Sr2TiBiS6 (space group R-3) / HSE06 (remark: doubtful: it includes the strain energy of another functional's geometry) / ΔEf: -1.24 eV per atom
ordered Ba0.75Ca0.25TaIr (space group I4mm) / SG4 / ΔEf: -0.23 eV per atom
Zr2PtS6 (space group P-3m1) / HSE06+D3(BJ) / ΔEf: -1.39 eV per atom
Sc4FeSeS2 (space group P2/m) / vdW-DF2 / ΔEf: -1.38 eV per atom